First-principles data

[DD-PBE0] N on O's site in amorphous InGaZnO4 of low density (5.24 g/cm³), at an O site originally bonded to Ga at 1.83 Å, Zn at 1.98 Å, In at 2.05 Å (remark: a learned potential made the glass; not checked against measurements, and a related check on crystals missed; a single hole may be bound too weakly; one site in one model): donor ionization energy (+/0) = 2.53 eV, E_CBM - E(0/-) = 1.40 eV, E(+/0) - E_VBM = 1.20 eV, acceptor ionization energy (0/-) = 2.33 eV